Calculated properties

Crystal & Space group & Functional & net spin moment [μB per atom] \\
\hline
Ag3Br2Cl6Tc & C2/m & r²SCAN+rVV10 & 0.17 \\
Li4MnFe3(BO3)4 & P1 & r²SCAN+U & 0.00 \\
N4Ra4U & C2/m & r²SCAN+rVV10 & 0.04 \\
NiPuRbS3 & Cmcm & r2SCAN & 0.50 \\